Within r2SCAN+SOC, a (110)-oriented film of TiNiGe<sub>2</sub> (thickness ≈ 10 Å, indices referred to the ordered cell, Pt substituted for the outermost Ni) is found to have an electronic DOS in a window of about ±0.2 eV centered on the Fermi energy of 0.595 states/eV per atom.
Within DFT-PBE, the (11-20) surface of NiZnInSb [P3m1] (8.5 Å film) is found to have an electronic DOS in a window of about ±0.2 eV centered on the Fermi energy of 0.627 states/eV per atom.
Within PBEsol+D3(BJ), the (111) face of Au (gold) [Fm-3m] (9.4 Å thick layer) is found to have an electronic DOS in a window of about ±0.2 eV centered on the Fermi energy of 0.302 states/eV per atom.
The (001) face of CrB-type strontium monosilicide (8.1 Å thick layer) was studied in DFT-PBEsol, where its WF equals 2.99 eV.
A sheet of Ge4P2BrCl was studied in DFT-PBE (remark: doubtful), where its electron affinity χ equals 4.18 eV.
Within DFT-r2SCAN, a neutral As interstitial in cubic BAs [F-43m] (32-atom cell) is found to have a theoretical energy separation between the highest filled and lowest empty states of 0.146 eV.
Within DFT-r2SCAN, Sb at the Si position (next to 4 Si) in Si<sub>3</sub>C [P-4m2] (3.33% Sb-doped) is found to have an electronic DOS in a window of about ±0.4 eV centered on the Fermi energy of 0.079 states/eV per atom.
Within DFT-r2SCAN, Br at the Se position in ordered CaSe<sub>0.5</sub>Te<sub>0.5</sub> [R3m] (14.3% Br-doped) is found to have a lattice parameter along the a axis of 4.827 Å, a lattice constant c of 23.76 Å, a doped-site bond distance d<sub>avg</sub>, averaged over the 4 nearest neighbours of 3.080 Å and a volume change per atom of 0.627 %.
Within PET-OMAD-S+D3(BJ) (machine-learned potential), ordered Mg<sub>0.5</sub>Zn<sub>2.5</sub>Al<sub>2</sub>N<sub>4</sub> [C2] is found to have a Θ<sub>D</sub> (elastic) of 400.0 K.
Within DFT-PBEsol, a neutral Zr vacancy in ordered Zr<sub>0.5</sub>Ti<sub>0.5</sub>N [R-3m] (simulation box of 28 atoms) is found to have a mean outward NN displacement Δr around the defect of 0.037 Å and a maximum host-atom displacement Δr<sub>max</sub> of 0.128 Å.
Within DFT-r2SCAN, a neutral C vacancy (site 1 of 5) in HfTa<sub>2</sub>Nb<sub>2</sub>C<sub>5</sub> [Cm] (simulation box of 30 atoms) is found to have an electronic DOS in a window of about ±0.4 eV centered on the Fermi energy of 0.316 states/eV per atom.
V2NbTe6 [C2/m] was studied in DFT-PBEsol, where its volume equals 24.1 Å³ per atom.
B at the Al position in γ-titanium monoaluminide (25% B-doped) was studied in rSCAN, where its electronic DOS in a window of about ±0.4 eV centered on the Fermi energy equals 0.725 states/eV per atom.
The (110) face of MnCoAl<sub>2</sub> [P4/mmm] (5.9 Å thick layer) was studied in DFT-PBE (remark: doubtful: it includes the strain energy of another functional's geometry), where its surface energy per unit area equals 2.15 J/m2.
Within DFT (LDA), Co<sub>2</sub>Cu [P-3m1] is found to have an electronic DOS in a window of about ±0.4 eV centered on the Fermi energy of 1.007 states/eV per atom, a spin polarization near the Fermi level of -42.86 % and a maximum site-projected spin moment of 1.542 μB.
ordered Hf<sub>0.25</sub>Ti<sub>0.75</sub>Si<sub>2</sub> [C222] was studied in optB88-vdW, where its electronic DOS in a window of about ±0.4 eV centered on the Fermi energy equals 0.352 states/eV per atom.